Relaxed structures from a DFT study of interstitial C near the interface of SiO2 on the polar faces of 4H-SiC (model 3)

They can include metastable forms and reference structures, such as a clean host or a free molecule. Learned potentials proposed many of the starting structures, and made any amorphous part.

A periodic cell (C92H8O62Si119, charge +3, net moment 1 μB), relaxed in r2SCAN:
281
Lattice="11.0972 0 0 -0.4268 11.089 0 -0.2774 0.1456 26.3739" pbc="T T T"
C 8.024 0.785 0.648
C 7.125 3.76 0.645
C 4.121 4.5 0.579
C 3.269 7.496 0.565
C 0.025 0.047 0.718
C 5.028 1.527 0.669
C 1.977 2.144 0.688
C 10.127 2.999 0.692
C 1.159 5.206 0.71
C 6.298 6.706 0.726
C 5.504 9.647 0.656
C 9.291 5.961 0.759
C 0.326 8.17 0.752
C 8.495 8.977 0.78
C 2.42 10.439 0.789
Si 3.73 2.764 1.208
Si 2.867 5.741 1.236
Si 9.745 1.259 1.252
Si 6.736 2.029 1.278
Si 0.708 3.493 1.303
Si 8.829 4.238 1.274
Si 5.844 4.981 1.273
Si -0.117 6.447 1.327
Si 8.01 7.2 1.293
Si 5.006 7.944 1.274
Si 2.011 8.645 1.347
Si 7.165 10.184 1.343
Si 4.206 10.889 1.264
Si 10.205 9.438 1.365
Si 1.576 0.53 1.616
C 3.715 2.757 3.14
C 9.724 1.271 3.181
C 6.717 2.016 3.176
C 0.754 3.477 3.184
C 8.837 4.223 3.171
C 5.85 4.977 3.172
C 2.881 5.727 3.154
C -0.107 6.453 3.227
C 7.994 7.212 3.186
C 4.999 7.939 3.178
C 2.031 8.675 3.23
C 10.171 9.433 3.242
C 7.16 10.16 3.222
C 4.162 10.887 3.181
C 1.606 0.538 3.396
Si 6.296 0.294 3.831
Si 8.424 2.497 3.81
Si 5.434 3.252 3.799
Si 2.459 3.998 3.803
Si 10.546 4.696 3.773
Si 7.565 5.47 3.801
Si 4.582 6.214 3.811
Si 1.62 6.944 3.822
Si 9.689 7.715 3.797
Si 6.708 8.433 3.822
Si 3.74 9.169 3.842
Si 3.343 1.046 3.868
Si 0.299 1.786 3.894
Si 0.754 9.881 3.928
Si 8.868 10.65 3.856
C 6.297 0.284 5.728
C 8.425 2.494 5.713
C 5.438 3.251 5.706
C 2.459 3.997 5.717
C 10.547 4.673 5.664
C 7.571 5.471 5.71
C 4.576 6.215 5.718
C 1.592 6.946 5.741
C 9.671 7.727 5.692
C 6.704 8.429 5.723
C 3.725 9.168 5.744
C 3.326 1.042 5.76
C 0.32 1.787 5.78
C 0.755 9.9 5.806
C 8.871 10.642 5.759
Si -0.166 6.433 6.028
Si 6.714 2.009 6.34
Si 8.835 4.215 6.319
Si 5.857 4.977 6.336
Si 7.973 7.201 6.334
Si 1.614 0.555 6.401
Si 9.71 1.282 6.379
Si 3.743 2.768 6.364
Si 0.766 3.51 6.37
Si 2.884 5.71 6.361
Si 5.002 7.937 6.364
Si 2.031 8.678 6.401
Si 10.148 9.419 6.404
Si 7.154 10.145 6.367
Si 4.171 10.891 6.376
C 10.565 6.325 7.851
C 6.721 2.002 8.225
C 8.843 4.195 8.216
C 5.878 4.983 8.229
C 7.972 7.224 8.233
C 1.612 0.558 8.3
C 9.723 1.287 8.257
C 3.741 2.773 8.252
C 0.769 3.536 8.279
C 2.938 5.73 8.267
C 5.008 7.945 8.258
C 2.085 8.715 8.302
C 10.165 9.412 8.315
C 7.174 10.137 8.258
C 4.186 10.9 8.26
C 0.374 6.638 8.676
Si 7.131 3.717 8.847
Si 8.015 0.78 8.877
Si 5.014 1.536 8.887
Si 2.057 2.272 8.938
Si 10.153 2.999 8.902
Si 4.199 4.472 8.907
Si 9.045 5.896 8.916
Si 6.273 6.72 8.884
Si 5.462 9.664 8.901
Si 2.502 10.447 8.939
Si 10.991 0.083 8.951
Si 3.335 7.455 8.958
Si 8.451 8.923 8.952
Si 1.402 5.098 9.069
Si 0.445 8.456 9.12
C 8.014 0.774 10.745
C 7.173 3.757 10.704
C 9.332 5.988 10.749
C 5.006 1.541 10.767
C 2.057 2.291 10.843
C 10.162 2.998 10.771
C 4.163 4.492 10.797
C 6.328 6.719 10.756
C 5.455 9.655 10.782
C 2.474 10.418 10.828
C -0.105 0.075 10.859
C 1.216 5.22 10.899
C 3.308 7.439 10.861
C 8.471 8.911 10.856
C 0.361 8.262 10.964
Si 6.732 2.023 11.311
Si 8.889 4.239 11.341
Si 5.891 4.988 11.338
Si 5.04 7.93 11.428
Si 7.163 10.147 11.419
Si 4.191 10.902 11.424
Si 1.619 0.564 11.475
Si 9.671 1.298 11.461
Si 3.776 2.781 11.504
Si 0.748 3.49 11.477
Si 2.918 5.709 11.549
Si -0.068 6.489 11.502
Si 8.028 7.173 11.47
Si 2.094 8.723 11.568
Si 10.143 9.472 11.59
C 6.729 2.009 13.114
C 8.918 4.269 13.149
C 5.871 4.997 13.145
C 1.618 0.597 13.347
C 0.719 3.52 13.334
C 5.045 7.893 13.291
C 7.154 10.122 13.285
C 4.205 10.894 13.298
C 9.624 1.311 13.375
C -0.052 6.497 13.4
C 8.042 7.12 13.382
C 3.805 2.791 13.472
C 2.887 5.686 13.481
C 2.105 8.738 13.474
C 10.162 9.478 13.524
Si 6.336 0.345 13.805
Si 0.249 1.797 13.887
Si 8.295 2.665 13.889
Si 5.662 3.311 13.922
Si 10.523 4.767 13.925
Si 7.548 5.275 13.914
Si 4.657 6.152 13.911
Si 6.755 8.367 13.882
Si 3.374 1.033 13.954
Si 3.879 9.176 14.011
Si 8.783 10.679 14.045
Si 2.402 3.917 14.092
Si 1.667 7.009 14.078
Si 9.725 7.694 14.054
Si 0.821 10.008 14.118
C 7.18 3.741 15.133
O 6.454 0.57 15.413
O 0.1 1.861 15.492
O 10.209 4.838 15.539
O 4.895 5.948 15.508
H 9.712 7.649 15.533
O 6.724 8.264 15.5
O 3.433 0.851 15.569
O 4.251 9.155 15.63
O 2.054 3.637 15.709
O 1.767 7.21 15.7
O 1.025 10.259 15.748
O 8.461 10.7 15.666
H 7.185 3.735 16.218
Si 5.571 8.754 16.54
Si 7.113 11.126 16.494
Si 2.416 0.178 16.64
Si 1.014 2.649 16.569
Si 10.508 4.888 17.136
Si 4.729 6.051 17.112
Si 1.869 6.758 17.262
O 6.314 9.967 17.313
O 1.719 1.455 17.376
O 7.907 1.24 17.478
O -0.013 3.428 17.538
O 0.6 5.863 17.515
O 3.187 5.876 17.492
O 5.227 7.54 17.542
O 5.527 4.863 17.825
O 2.747 10.531 17.839
O 9.313 5.509 18.032
O 1.833 7.86 18.436
Si 7.609 1.683 18.985
O 7.049 3.193 19.053
Si 5.729 4.105 19.241
O 10.504 7.656 19.429
Si 9.618 6.281 19.458
Si 2.589 10.532 19.455
O 4.469 3.173 19.643
O 6.548 0.679 19.706
Si 0.902 8.231 19.726
O 9.013 1.619 19.789
O 1.156 9.839 19.849
O 3.835 9.611 19.944
O 8.171 6.681 20.029
O 3.078 0.936 20.092
O 5.969 5.223 20.38
O 10.415 5.176 20.358
O 5.878 7.878 20.528
Si 3.864 2.177 20.78
Si 6.767 6.561 20.803
Si 4.78 8.937 21.064
O 1.35 7.624 21.174
Si 6.294 0.596 21.318
Si 9.063 1.701 21.392
O 5.053 1.555 21.694
O 2.936 3.039 21.781
Si 10.355 4.497 21.819
O 5.581 10.16 21.787
O 9.402 3.197 21.856
O 10.157 0.678 22.001
O 7.632 1.208 22.007
O 2.797 5.696 22.101
O 3.815 8.129 22.077
Si 2.464 7.273 22.284
O 0.691 4.131 22.446
O 7.109 6.41 22.39
Si 2.29 4.249 22.613
O 9.662 5.575 22.789
O 8.717 9.637 23.23
Si 8.269 6.007 23.422
Si 9.494 11.046 23.407
O 2.004 7.587 23.86
O -0.129 10.966 24.099
O 2.685 4.196 24.215
O 8.673 7.281 24.327
Si 8.049 8.737 24.393
O 9.062 0.819 24.475
O 7.777 4.925 24.501
O 6.442 8.612 24.52
O 7.164 2.432 24.644
O 5.274 4.118 24.586
O 3.94 9.132 24.688
O 5.963 11.109 24.653
O 4.097 6.412 24.756
Si 3.172 7.73 25.01
Si 3.916 4.824 25.068
Si 7.606 0.99 25.154
Si 6.76 3.88 25.153
Si 5.381 9.681 25.159
Si 0.776 0.374 25.53
O 1.409 1.939 25.697
O 8.534 9.449 25.767
O 1.778 10.626 25.789
H 4.76 1.652 25.943
H 9.874 3.165 25.966
H 0.829 5.349 25.984
H 9.049 6.129 26.043
H 6.028 6.85 26.005
H 0.045 8.315 26.027

A periodic cell (C92H8O62Si119, charge +3, net moment 1 μB), relaxed in r2SCAN:
281
Lattice="11.0972 0 0 -0.4268 11.089 0 -0.2774 0.1456 26.3739" pbc="T T T"
C 8.021 0.768 0.648
C 4.122 4.488 0.586
C 3.264 7.481 0.567
C 0.02 0.026 0.725
C 5.026 1.513 0.669
C 1.97 2.132 0.696
C 10.125 2.984 0.703
C 7.13 3.747 0.651
C 1.156 5.188 0.716
C 6.303 6.692 0.734
C 5.5 9.63 0.654
C 9.291 5.944 0.765
C 0.322 8.151 0.758
C 8.494 8.96 0.788
C 2.415 10.421 0.791
Si 3.726 2.749 1.211
Si 2.862 5.726 1.247
Si 9.742 1.243 1.257
Si 6.734 2.014 1.284
Si 0.699 3.483 1.325
Si 8.835 4.224 1.297
Si 5.848 4.966 1.282
Si -0.119 6.429 1.342
Si 8.017 7.183 1.315
Si 5.006 7.927 1.277
Si 7.162 10.166 1.345
Si 4.2 10.874 1.263
Si 2.006 8.628 1.355
Si 10.202 9.414 1.384
Si 1.574 0.514 1.618
C 3.713 2.739 3.139
C 9.719 1.253 3.18
C 6.718 2.001 3.178
C 0.742 3.469 3.204
C 8.848 4.213 3.194
C 5.853 4.959 3.175
C 2.877 5.711 3.158
C -0.104 6.436 3.226
C 8.008 7.193 3.204
C 5.002 7.921 3.177
C 2.03 8.654 3.233
C 7.155 10.142 3.219
C 4.16 10.87 3.177
C 10.165 9.403 3.26
C 1.602 0.521 3.396
Si 6.294 0.278 3.827
Si 8.427 2.487 3.818
Si 5.432 3.236 3.799
Si 2.454 3.98 3.805
Si 10.553 4.713 3.837
Si 7.568 5.454 3.816
Si 4.58 6.195 3.808
Si 1.602 6.921 3.845
Si 6.716 8.411 3.824
Si 3.739 9.149 3.836
Si 3.339 1.028 3.862
Si 0.293 1.77 3.893
Si 9.712 7.671 3.854
Si 0.751 9.861 3.928
Si 8.864 10.63 3.851
C 6.293 0.271 5.727
C 8.427 2.487 5.721
C 5.434 3.232 5.705
C 2.454 3.972 5.711
C 10.565 4.71 5.732
C 7.571 5.452 5.718
C 4.582 6.193 5.709
C 1.605 6.928 5.741
C 9.711 7.671 5.749
C 6.718 8.406 5.722
C 3.733 9.15 5.737
C 8.858 10.626 5.746
C 3.32 1.02 5.754
C 0.31 1.762 5.772
C 0.751 9.877 5.802
Si 6.715 1.998 6.335
Si 8.854 4.217 6.337
Si 5.86 4.961 6.33
Si 2.883 5.692 6.341
Si 7.999 7.177 6.349
Si 5.014 7.914 6.341
Si 1.603 0.53 6.383
Si 9.702 1.26 6.368
Si 3.735 2.748 6.351
Si 0.751 3.488 6.365
Si -0.105 6.436 6.353
Si 2.036 8.646 6.381
Si 10.128 9.394 6.383
Si 7.147 10.125 6.354
Si 4.166 10.871 6.362
C 6.712 1.993 8.227
C 3.727 2.742 8.243
C 8.861 4.22 8.226
C 5.857 4.963 8.226
C 2.878 5.687 8.238
C -0.103 6.439 8.248
C 8.006 7.18 8.244
C 5.016 7.913 8.236
C 1.596 0.53 8.288
C 9.708 1.254 8.252
C 0.755 3.484 8.262
C 2.029 8.646 8.29
C 10.129 9.401 8.279
C 7.149 10.118 8.255
C 4.158 10.866 8.255
Si 7.145 3.727 8.823
Si 8 0.76 8.858
Si 4.998 1.51 8.864
Si 2.034 2.256 8.909
Si 10.137 2.978 8.86
Si 4.152 4.456 8.868
Si 1.174 5.21 8.881
Si 9.285 5.949 8.857
Si 6.302 6.689 8.86
Si 3.326 7.393 8.852
Si 0.294 8.161 8.873
Si 8.433 8.894 8.91
Si 5.44 9.634 8.874
Si 2.455 10.392 8.883
Si 10.553 11.123 8.916
C 7.995 0.751 10.742
C 10.138 2.971 10.746
C 7.143 3.732 10.693
C 9.3 5.953 10.75
C 4.983 1.501 10.763
C 2.036 2.254 10.835
C 4.143 4.452 10.772
C 1.169 5.215 10.793
C 6.307 6.702 10.757
C 3.331 7.371 10.77
C 0.281 8.165 10.803
C 8.453 8.889 10.843
C 5.438 9.63 10.777
C 2.446 10.376 10.812
C 10.547 11.132 10.845
Si 2.028 8.61 11.168
Si 6.711 2.002 11.286
Si 8.859 4.218 11.292
Si 5.865 4.967 11.309
Si 9.658 1.281 11.427
Si 0.726 3.491 11.397
Si 2.872 5.654 11.432
Si -0.112 6.431 11.424
Si 8.02 7.14 11.429
Si 5.024 7.913 11.403
Si 7.152 10.124 11.393
Si 4.174 10.863 11.4
Si 1.583 0.532 11.451
Si 3.754 2.746 11.466
Si 10.145 9.428 11.51
C 1.981 8.355 13.034
C 6.707 2.004 13.104
C 8.875 4.24 13.112
C 5.842 4.993 13.131
C 0.698 3.533 13.283
C 5.011 7.905 13.318
C 7.138 10.105 13.28
C 4.205 10.913 13.309
C 1.588 0.621 13.36
C 9.608 1.306 13.366
C 2.884 5.63 13.405
C -0.105 6.457 13.37
C 8.036 7.099 13.358
C 3.789 2.769 13.466
C 10.16 9.463 13.523
Si 6.361 0.358 13.811
Si 0.207 1.853 13.873
Si 8.269 2.658 13.878
Si 5.641 3.308 13.911
Si 10.459 4.724 13.884
Si 7.526 5.259 13.889
Si 4.635 6.14 13.896
Si 6.776 8.338 13.876
Si 3.352 1.035 13.97
Si 2.387 3.888 14.038
Si 1.588 6.748 14.045
Si 9.703 7.674 14.049
C 2.196 9.182 13.98
Si 8.761 10.677 14.015
Si 4.109 9.283 14.177
Si 0.596 10.236 14.32
C 7.157 3.734 15.122
O 6.478 0.52 15.432
O 0.109 1.952 15.488
O 10.118 4.807 15.495
O 4.838 5.958 15.498
H 9.711 7.619 15.527
O 6.809 8.21 15.5
O 3.367 0.777 15.577
O 1.834 7.281 15.579
O 8.505 10.712 15.647
O 2.052 3.722 15.67
O 4.424 9.207 15.765
O 0.753 10.462 15.931
H 7.162 3.733 16.207
Si 7.177 11.128 16.505
Si 1.015 2.766 16.558
Si 5.748 8.7 16.623
Si 2.334 0.283 16.726
Si 10.454 4.959 17.079
Si 4.71 6.035 17.107
Si 1.845 6.847 17.188
O 0.523 6.01 17.287
O 1.754 1.629 17.412
O 6.495 9.919 17.363
O 7.929 1.261 17.475
O 0.008 3.551 17.533
O 3.151 5.97 17.471
O 5.339 7.468 17.569
O 5.428 4.788 17.793
O 2.654 10.58 17.88
O 9.29 5.556 18.016
O 1.767 7.929 18.369
Si 7.612 1.697 18.987
O 7.032 3.202 19.033
Si 5.692 4.085 19.23
O 10.491 7.648 19.435
Si 9.595 6.282 19.469
Si 2.56 10.532 19.505
O 6.545 0.694 19.697
O 4.447 3.148 19.657
Si 0.886 8.225 19.728
O 9.014 1.636 19.789
O 3.827 9.607 19.922
O 1.137 9.827 19.902
O 8.151 6.677 20.037
O 3.05 0.927 20.144
O 5.932 5.238 20.327
O 10.401 5.154 20.326
O 5.867 7.88 20.517
Si 3.849 2.172 20.816
Si 6.739 6.554 20.803
O 1.377 7.569 21.133
Si 4.773 8.941 21.058
Si 6.295 0.605 21.314
Si 9.073 1.693 21.398
O 5.053 1.553 21.705
O 2.921 3.034 21.805
Si 10.354 4.503 21.809
O 5.58 10.166 21.764
O 9.432 3.183 21.86
O 10.146 0.647 21.995
O 7.63 1.221 21.995
O 2.835 5.687 22.102
O 3.805 8.142 22.065
Si 2.475 7.258 22.284
O 0.695 4.179 22.441
O 7.066 6.371 22.383
Si 2.294 4.259 22.635
O 9.628 5.591 22.735
O 8.714 9.617 23.233
Si 8.242 5.988 23.413
Si 9.487 11.028 23.416
O 2.004 7.576 23.848
O -0.136 10.963 24.101
O 2.683 4.195 24.229
O 8.645 7.26 24.313
Si 8.036 8.722 24.399
O 9.045 0.808 24.463
O 7.788 4.886 24.481
O 6.429 8.6 24.509
O 7.143 2.411 24.645
O 5.278 4.122 24.59
O 5.955 11.091 24.647
O 3.931 9.12 24.682
O 4.091 6.406 24.753
Si 3.164 7.72 25.019
Si 3.92 4.82 25.086
Si 7.594 0.973 25.161
Si 6.76 3.863 25.163
Si 5.371 9.666 25.163
Si 0.771 0.359 25.54
O 1.394 1.927 25.703
O 8.527 9.424 25.77
O 1.769 10.605 25.787
H 4.759 1.639 25.944
H 9.875 3.159 25.978
H 0.825 5.325 25.991
H 9.044 6.105 26.049
H 6.044 6.836 26.013
H 0.037 8.302 26.033

A periodic cell (C92H8O62Si119, charge +4), relaxed in r2SCAN:
281
Lattice="11.0972 0 0 -0.4268 11.089 0 -0.2774 0.1456 26.3739" pbc="T T T"
C 8.003 0.807 0.638
C 7.113 3.787 0.643
C 4.103 4.526 0.572
C 3.254 7.521 0.564
C 5.485 9.669 0.645
C 0.005 0.067 0.715
C 5.008 1.555 0.659
C 1.955 2.166 0.678
C 10.11 3.028 0.691
C 1.142 5.233 0.704
C 6.284 6.731 0.728
C 0.307 8.194 0.746
C 9.273 5.987 0.759
C 8.478 8.996 0.771
C 2.404 10.463 0.779
Si 9.72 1.287 1.243
Si 3.708 2.797 1.203
Si 2.848 5.769 1.238
Si 6.716 2.059 1.272
Si 0.678 3.535 1.315
Si 8.811 4.27 1.288
Si 5.826 5.007 1.271
Si -0.139 6.476 1.333
Si 7.992 7.225 1.309
Si 4.987 7.97 1.272
Si 1.989 8.671 1.345
Si 7.14 10.21 1.334
Si 4.184 10.918 1.254
Si 10.182 9.459 1.371
Si 1.552 0.559 1.61
C 3.694 2.788 3.132
C 9.7 1.3 3.165
C 6.699 2.046 3.167
C 0.729 3.517 3.193
C 8.829 4.258 3.184
C 5.833 5.004 3.17
C 2.86 5.757 3.154
C -0.121 6.481 3.217
C 7.986 7.237 3.2
C 4.983 7.965 3.175
C 2.011 8.7 3.226
C 10.144 9.447 3.247
C 7.137 10.182 3.209
C 4.143 10.916 3.171
C 1.585 0.57 3.386
Si 6.278 0.326 3.815
Si 8.405 2.534 3.809
Si 5.414 3.282 3.795
Si 2.438 4.03 3.805
Si 10.53 4.759 3.827
Si 7.545 5.497 3.814
Si 4.562 6.24 3.807
Si 1.583 6.967 3.835
Si 9.688 7.715 3.845
Si 6.694 8.455 3.823
Si 3.721 9.197 3.826
Si 8.84 10.68 3.837
Si 3.322 1.079 3.853
Si 0.269 1.822 3.878
Si 0.728 9.91 3.91
C 6.279 0.322 5.71
C 3.303 1.077 5.744
C 8.406 2.536 5.71
C 5.416 3.281 5.703
C 2.437 4.028 5.721
C 10.543 4.754 5.718
C 7.549 5.496 5.716
C 4.561 6.24 5.718
C 1.582 6.978 5.738
C 9.686 7.715 5.738
C 6.692 8.45 5.73
C 3.71 9.201 5.734
C 8.83 10.679 5.725
C 0.285 1.822 5.752
C 0.721 9.936 5.783
Si 6.699 2.046 6.334
Si 8.834 4.261 6.338
Si 5.843 5.003 6.342
Si 2.864 5.747 6.343
Si -0.134 6.472 6.34
Si 4.987 7.96 6.339
Si 2.001 8.707 6.336
Si 7.125 10.176 6.35
Si 4.159 10.93 6.341
Si 1.576 0.597 6.354
Si 9.68 1.312 6.358
Si 3.722 2.801 6.359
Si 0.729 3.542 6.367
Si 7.976 7.217 6.353
Si 10.092 9.448 6.355
C 1.564 0.61 8.237
C 9.69 1.304 8.236
C 6.701 2.04 8.223
C 8.846 4.26 8.224
C 5.839 5.005 8.242
C -0.13 6.463 8.226
C 7.979 7.218 8.245
C 10.079 9.46 8.231
C 7.121 10.161 8.245
C 4.164 10.928 8.223
C 3.715 2.805 8.252
C 0.74 3.545 8.262
C 2.856 5.761 8.287
C 4.975 7.961 8.279
C 1.961 8.739 8.281
Si 3.256 7.494 8.738
Si 7.139 3.764 8.841
Si 0.185 8.191 8.805
Si 2.452 10.527 8.797
Si 10.961 0.083 8.892
Si 7.987 0.8 8.856
Si 4.994 1.566 8.875
Si 2.019 2.32 8.908
Si 10.126 3.022 8.867
Si 4.142 4.512 8.911
Si 1.151 5.258 8.917
Si 9.263 5.981 8.871
Si 6.285 6.719 8.886
Si 8.399 8.935 8.903
Si 5.424 9.688 8.892
C 7.997 0.769 10.729
C 10.149 2.999 10.746
C 7.158 3.753 10.71
C 0.188 8.188 10.687
C 2.458 10.506 10.673
C 10.979 0.068 10.805
C 4.992 1.529 10.771
C 2.041 2.303 10.821
C 4.142 4.507 10.816
C 1.191 5.257 10.828
C 9.314 5.974 10.763
C 6.308 6.711 10.77
Si 1.86 8.81 10.772
C 8.433 8.909 10.821
C 5.431 9.64 10.787
Si 6.724 2.018 11.305
Si 8.881 4.241 11.328
Si 5.884 4.976 11.349
Si 1.59 0.58 11.418
Si 9.665 1.297 11.415
Si 0.736 3.512 11.429
C 3.26 7.503 11.352
Si 7.159 10.144 11.408
Si 4.174 10.88 11.417
Si 3.757 2.765 11.503
Si -0.089 6.473 11.456
Si 8.039 7.159 11.456
Si 5.128 7.938 11.528
Si 10.118 9.455 11.486
Si 2.856 5.608 11.631
C 2.495 8.272 12.314
C 6.745 1.976 13.114
C 8.944 4.24 13.15
C 5.892 4.962 13.162
C 1.653 0.539 13.294
C 9.645 1.285 13.323
C 0.743 3.492 13.307
C 7.187 10.091 13.28
C 4.221 10.831 13.318
C -0.003 6.484 13.376
C 8.09 7.086 13.376
C 5.142 7.856 13.379
C 10.21 9.433 13.441
C 3.821 2.738 13.48
C 2.911 5.593 13.56
C 2.266 8.613 13.652
Si 6.372 0.315 13.815
Si 0.265 1.76 13.835
Si 8.32 2.636 13.878
Si 5.685 3.272 13.935
Si 10.552 4.743 13.915
Si 7.58 5.243 13.921
Si 6.852 8.336 13.929
Si 3.39 0.982 13.956
Si 4.704 6.103 13.961
Si 9.77 7.669 14.029
Si 8.829 10.662 14.004
Si 2.411 3.831 14.13
Si 0.839 9.969 14.091
Si 1.667 6.834 14.204
Si 4.049 9.14 14.158
C 7.21 3.705 15.138
O 6.501 0.512 15.425
O 0.111 1.772 15.435
O 10.317 4.884 15.537
H 9.769 7.668 15.507
O 6.872 8.242 15.546
O 3.414 0.799 15.569
O 4.947 5.95 15.552
O 8.54 10.711 15.629
O 2.03 3.552 15.733
O 1.035 10.194 15.716
O 1.66 7.078 15.8
O 4.416 9.152 15.75
H 7.223 3.693 16.224
Si 7.209 11.13 16.495
Si 2.397 0.121 16.642
Si 0.96 2.562 16.561
Si 5.757 8.722 16.629
Si 10.546 4.838 17.155
Si 4.824 6.043 17.163
O 1.662 1.374 17.375
Si 1.883 6.664 17.373
O 6.494 9.952 17.363
O 7.964 1.267 17.46
O -0.132 3.308 17.481
O 3.285 5.927 17.554
O 5.406 7.496 17.604
O 0.735 5.624 17.675
O 5.586 4.812 17.829
O 2.723 10.477 17.837
O 9.354 5.542 17.983
O 1.79 7.815 18.48
Si 7.649 1.667 18.983
O 7.084 3.172 19.089
Si 5.751 4.066 19.258
Si 9.594 6.274 19.444
O 10.468 7.655 19.437
Si 2.574 10.511 19.46
O 4.48 3.135 19.617
O 6.583 0.651 19.681
O 9.05 1.598 19.789
Si 0.861 8.223 19.762
O 3.827 9.597 19.939
O 1.138 9.826 19.858
O 8.126 6.652 19.971
O 3.064 0.923 20.074
O 10.373 5.161 20.345
O 5.948 5.192 20.396
O 5.844 7.845 20.535
Si 3.865 2.157 20.765
Si 6.748 6.538 20.796
Si 4.763 8.922 21.068
O 1.298 7.62 21.21
Si 6.307 0.573 21.292
Si 9.07 1.696 21.392
O 5.058 1.523 21.662
O 2.957 3.04 21.768
Si 10.348 4.489 21.813
O 5.589 10.14 21.77
O 9.387 3.196 21.86
O 10.166 0.682 22.008
O 7.636 1.193 21.991
O 2.784 5.702 22.095
O 3.778 8.141 22.082
Si 2.437 7.273 22.298
O 0.695 4.113 22.407
O 7.132 6.403 22.372
Si 2.291 4.245 22.595
O 9.683 5.573 22.797
O 8.697 9.647 23.226
Si 8.283 6.01 23.416
Si 9.48 11.051 23.409
O 1.98 7.589 23.873
O -0.145 10.965 24.104
O 2.681 4.201 24.201
O 8.667 7.292 24.317
Si 8.03 8.742 24.384
O 9.048 0.828 24.475
O 7.783 4.937 24.499
O 6.424 8.621 24.517
O 7.148 2.45 24.637
O 5.269 4.146 24.584
O 5.948 11.123 24.64
O 3.92 9.15 24.681
O 4.084 6.433 24.754
Si 3.155 7.747 25.009
Si 7.587 1.007 25.14
Si 6.755 3.901 25.147
Si 3.904 4.843 25.057
Si 5.363 9.696 25.145
Si 0.759 0.388 25.526
O 1.386 1.96 25.698
O 8.515 9.451 25.764
O 1.766 10.652 25.782
H 4.739 1.682 25.933
H 9.86 3.207 25.965
H 0.812 5.373 25.978
H 9.021 6.156 26.043
H 6.024 6.878 26.006
H 0.022 8.343 26.02
